{"compound": "amorphous indium zinc oxide with an atomic In:Zn ratio of 5:1", "system": "In atom (neighbours O at 2.13, 2.17, 2.19, 2.20 and 2.37 Å; H at 1.91 Å; nearest metal Zn at 2.75 Å; 1.91 Å from the defect) at interstitial H (charge -1; as H on metal; nearest metals In at 1.9 Å, In at 1.9 Å, In at 3.2 Å, In at 3.2 Å and In at 3.5 Å)", "method": "HSE06 on r²SCAN geometries", "remark": "such values missed their lab check, which had only other elements; a learned potential made the glass; usually not the lowest form at this charge; includes a lasting rearrangement of the glass", "¹¹⁵In quadrupolar coupling constant C_Q [MHz]": 203, "asymmetry η_Q of the quadrupole coupling tensor": 0.70}
{"compound": "amorphous In-Ga oxide (In:Ga = 1:5)", "system": "In atom (bonded to 5 O; 3.15 Å from the defect) at interstitial H (charge -1; as a hydroxyl; nearest metals Ga at 2.4 Å, In at 2.6 Å, Ga at 2.6 Å, Ga at 2.9 Å and In at 3.2 Å)", "method": "LAK on r²SCAN geometries", "remark": "such values missed their lab check, which had only other elements; a learned potential made the glass; metals trap two of the electrons, and in HSE06 such forms are almost never as stable as charge +1; includes a lasting rearrangement of the glass", "¹¹⁵In quadrupolar coupling constant C_Q [MHz]": 312}
{"compound": "amorphous indium zinc oxide with an atomic In:Zn ratio of 2:1", "system": "In atom (bonded to 5 O; 2.66 Å from the defect) at interstitial H (charge +1; as a hydroxyl; nearest metals In at 2.6 Å, Zn at 2.6 Å, In at 2.7 Å, In at 2.7 Å and In at 3.0 Å)", "method": "HSE06 on r²SCAN geometries", "remark": "such values missed their lab check, which had only other elements; a learned potential made the glass; includes a lasting rearrangement of the glass", "¹¹⁵In quadrupolar coupling constant C_Q [MHz]": 326}
{"compound": "amorphous indium gallium zinc oxide with an atomic ratio of In:Ga:Zn = 3:1:1", "system": "In atom (bonded to 6 O; 3.81 Å from the defect) at an O vacancy holding two H (charge +2; as one H on metal and a hydroxyl; the missing O was bonded to 2 In and 1 Ga; nearest metals Ga at 1.7 Å, In at 2.3 Å, In at 2.9 Å, In at 3.3 Å and Zn at 3.4 Å)", "method": "DFT (r2SCAN)", "remark": "such values missed their lab check, which had only other elements; a learned potential made the glass; includes a lasting rearrangement of the glass", "¹¹⁵In quadrupolar coupling constant C_Q [MHz]": -245, "asymmetry η_Q of the quadrupole coupling tensor": 0.86}
{"compound": "amorphous indium gallium zinc oxide with an atomic ratio of In:Ga:Zn = 1:2:1", "system": "In atom (bonded to 5 O; 2.73 Å from the defect) at an O vacancy holding two H (charge +2; as one H on metal and a hydroxyl; the missing O was bonded to 2 In, 1 Ga and 1 Zn; nearest metals Zn at 2.0 Å, In at 2.2 Å, In at 2.3 Å, Ga at 2.5 Å and In at 3.4 Å)", "method": "HSE06 on r²SCAN geometries", "remark": "such values missed their lab check, which had only other elements; a learned potential made the glass", "¹¹⁵In quadrupolar coupling constant C_Q [MHz]": 99}
{"compound": "amorphous indium gallium zinc oxide with an atomic ratio of In:Ga:Zn = 3:2:1", "system": "In atom (bonded to 5 O at 2.08 to 2.43 Å), quenched structure 4, no defects", "method": "DFT (r2SCAN)", "remark": "such values missed their lab check, which had only other elements; a learned potential made the glass", "¹¹⁵In quadrupolar coupling constant C_Q [MHz]": -262, "asymmetry η_Q of the quadrupole coupling tensor": 0.52}
{"compound": "amorphous indium gallium oxide with an atomic In:Ga ratio of 2:1", "system": "In atom (bonded to 5 O; 3.94 Å from the defect) at an O vacancy holding one H (charge +1; as H on metal; the missing O was bonded to 2 In and 1 Ga; nearest metals In at 1.9 Å, Ga at 2.0 Å, In at 2.5 Å, In at 3.4 Å and In at 3.4 Å)", "method": "LAK on r²SCAN geometries", "remark": "such values missed their lab check, which had only other elements; a learned potential made the glass", "¹¹⁵In quadrupolar coupling constant C_Q [MHz]": 119}
{"compound": "amorphous indium zinc oxide with an atomic In:Zn ratio of 1:3", "system": "In atom (neighbours O at 2.07, 2.10, 2.17 and 2.21 Å; H at 1.82 Å; nearest metal Zn at 3.13 Å; 1.82 Å from the defect) at an O vacancy holding two H (charge 0; as two H on metals; the missing O was bonded to 1 In and 3 Zn; nearest metals In at 2.0 Å, Zn at 2.1 Å, Zn at 2.1 Å, Zn at 2.3 Å and In at 3.3 Å)", "method": "DFT (r2SCAN)", "remark": "such values missed their lab check, which had only other elements; a learned potential made the glass; the sign means little, as η is near 1", "¹¹⁵In quadrupolar coupling constant C_Q [MHz]": -177, "asymmetry η_Q of the quadrupole coupling tensor": 0.99}